Compound  Symmetry  Method  Theoretical smallest direct gap [eV]  Shear modulus (Hill average) [GPa]  Young's modulus (Hill average) [GPa]  Elastic constant C11 [GPa]  Elastic constant C12 [GPa]  Elastic constant C13 [GPa]
trigonal CsRbPdC₂  P3m1  HISS+SOC  2.860  12.84  33.96  33.79  17.59  10.34